Simulation summary

When one impact of a neutral 25 eV Cl atom on F/Si(100)-(2×1) (two F per dimer, one on each atom) (perpendicular incidence, path 1.31 Å from one Si lying 2.5 Å below the top and 0.63 Å from a second Si lying 3.9 Å below the top, slab temperature 0 K) is calculated with r²SCAN molecular dynamics (remark: one trajectory, not a mean), the maximum depth d_max of Cl below the topmost host atom (negative above it) is 4.48 Å, the shortest distance reached between the projectile and any fluorine atom is 2.14 Å, the shortest distance reached between the projectile and any silicon atom is 1.59 Å, the max. recoil KE of any Si slab atom is 10.36 eV and the max. recoil KE of any F slab atom is 0.39 eV.